| Formula | Symmetry | Method | Volume [Å³ per atom] |
|---|---|---|---|
| InY2Ag | P4/mmm | r2SCAN | 25.2 |
| ordered Ge0.5Si0.5C | P-6m2 | r²SCAN+rVV10 | 15.1 |